formula; system; method; remark; CBO change (ZrSe₂ minus polar layer) [eV]; change in the site-averaged electrostatic potential difference (ZrSe₂ minus polar layer) [V]
monolayer ZrSe2 on a polar monolayer of α-In2Se3-type Al2Se3; 1×1 on 1×1 cells, the polar layer strained to fit, as the polar layer's dipole switches from away from ZrSe2 to toward it; rev-vdW-DF2 with spin-orbit coupling; "not checked against measurements; rough, as the gap is nearly or fully closed"; -1.308; 1.331